Calculated properties

Co [P63/mmc], cleavage through a sheet of interstitial F in the (0001) plane, 4.78 F per nm² or 1 per 4 primitive cells of the plane, neutral cell, cut between atomic planes 1.98 Å apart by r2SCAN+rVV10 on rescaled PBEsol geometries (remark: not checked against measurements) => change in the rigid work of separation per F atom (from the pure crystal's) -3.85 eV, peak traction (in rigid separation, estimated at PBEsol's peak opening) 13.0 GPa, relative change in the peak traction (from the pure crystal's, estimated at PBEsol's peak opening) -64.7 %